Simulation summary

HSE06 predicts that monoclinic ScWO4 in C2/m (temperature: 300) has a c-axis lattice thermal conductivity at 300 K from the Boltzmann transport equation with HSE06 of 10.54 W m⁻¹ K⁻¹.